MACE-MPA-0 (machine-learned potential) predicts that Sc4ZrRh5 (P4/mmm) has a volume of 17 Å³ per atom.

HSE06 predicts that the (100) surface plane of Cu7Al3 (No. 12) (6.4 Å thick) has a work function of 4.4 eV.

r2SCAN+rVV10 gives the (110) surface plane of Mn4Co3Ni (No. 123) (8.0 Å thick) a work function of 4.4 eV.

HSE06+D3(BJ) gives Pt-site Ir (Ir_Pt) in 1T-PtS2 (1-in-9 replacement) a calculated widest gap near the Fermi level of 0.811 eV and a calculated gap between filled and empty levels of 0.000 eV. In experiments on undoped PtS2 (P-3m1), the band gap is 0.95 eV.

PBEsol+D3(BJ) predicts that RbSrSb (No. 129) has a mean electron effective mass of 0.21 electron masses.

r2SCAN+D3(BJ) gives the (001) surface plane of Sr2Sn (No. 62) (10.0 Å thick) an electron affinity of 2.2 eV.

HSE06 predicts that a neutral O interstitial (O_i) in Hf10In3Sb3 (No. 189) (32-atom supercell, referenced to the pure elements) (remark: doubtful: it includes the strain energy of another functional's geometry) has a formation energy of -4.8 eV.

r2SCAN gives the (11-20) surface plane of V2AlC (No. 160) (8.6 Å thick) a density of states within about 0.2 eV of the Fermi level of 0.607 states/eV per atom.

r2SCAN+rVV10 gives substitutional F (F_Si) (site 2 of 3) in open-framework Si (Si24) (No. 63) (1-in-36 replacement) a calculated gap between filled and empty levels of 0.000 eV.

HSE06 predicts that Hf8CN5 (P1) (remark: doubtful: the cells may differ in a second way, such as a distortion that only some of them made, so their differences needn't come from the stated change) has a density of states within about 0.4 eV of the Fermi level of 0.362 states/eV per atom.

PET-OMAD-S (machine-learned potential) predicts that MgScGa (Pnma) has a volume of 20 Å³ per atom.

r2SCAN predicts that Bi substituting for In in zinc-blende InP (F-43m) (1 in 16) has a calculated widest gap near the Fermi level of 0.636 eV and a calculated gap between filled and empty levels of 0.636 eV. Experimentally, undoped InP (cubic (-43m), F-43m) has a band gap of 1.35 eV.

PBEsol gives PtAuAgZn (No. 99) an elastic Debye temperature of 235.2 K.

PBEsol predicts that S-site As (As_S) in HgTl4S2 (No. 2) (1-in-10 replacement) has a calculated gap between filled and empty levels of 0.000 eV and a calculated widest gap near the Fermi level of 0.227 eV.

HSE06+D3(BJ) gives TiPt4Se5Te5 (No. 156) (remark: doubtful: it relaxed to a cell whose proportions differ from the given one's by over 8%) a density of states within about 0.4 eV of the Fermi level of 0.276 states/eV per atom, a spin polarisation near the Fermi level of 21.48 % and a largest spin moment on one atom of 0.282 μB.

HSE06 predicts that the (001) surface plane of Mn2Ni4Zn3 (No. 12) (7.4 Å thick) has a net magnetic moment of 1.1 μB per atom.